According to r2SCAN+rVV10, the etch step (*Ge)SiBr3 + H2O(g) → *GeH + SiBr3(OH)(g) (H2O breaking the last Si-Ge back bond) on Ge(111) surface with each topmost Ge atom bonded to one H atom (1.25 nm² cell) (remark: not checked against measurements) has a reactant adsorption energy (negative if bound) of -0.23 eV, a reaction energy from separated reactants to separated products of -0.38 eV, a reaction energy from separated reactants to adsorbed products of -0.70 eV and an E_des of the gaseous product of 0.32 eV.
According to r2SCAN+rVV10, the etch step (*Si)2(*SiH)Si(NH2) + HCl(g) → (*Si)2(*SiH)SiCl + NH3(g) (HCl replacing NH2) on Si(100)-2×1 with each dimer capped by one NH2 and one H and all NH2 aligned along one side of the row (1.18 nm² cell) (remark: not checked against measurements; a proton is already shared or passed in the adsorbed state) has a reactant adsorption energy (negative if bound) of -0.90 eV.
According to r2SCAN+rVV10, the reaction O-GaEt2* + H2O2 → O-GaEt(OEt)* + H2O (oxidant's insertion; following O-H* + GaEt3 → O-GaEt2* + C2H6; the grafted Ga is bonded to one O and one OH of the surface) on α-cristobalite SiO2(101) with 4.9 single silanols per nm² (1.63 nm² cell) (remark: not checked against measurements) has a reactant adsorption energy (negative if bound) of -0.79 eV, a reaction energy from separated reactants to separated products of -3.66 eV, a reaction energy ΔE at the best site sampled, with reactants and products at infinite separation of -3.89 eV, a reaction energy from isolated reactants to adsorbed products (before desorption) of -3.85 eV and a ΔE_des (gaseous product) of 0.19 eV.
At the rev-vdW-DF2//r2SCAN+rVV10 level, the reaction N-H* + InCl3 → N-InCl2* + HCl (first ligand exchange) on β-Si3N4(0001) functionalized with 6.0 NH2 and 6.0 NH per square nanometer (1.50 nm² cell) (remark: not checked against measurements) shows a reactant adsorption energy (negative if bound) of -1.83 eV, a reaction energy from separated reactants to separated products of -0.03 eV, a reaction energy ΔE at the best site sampled, with reactants and products at infinite separation of -0.47 eV, a reaction energy from isolated reactants to adsorbed products (before desorption) of -1.02 eV and a ΔE_des (gaseous product) of 0.99 eV.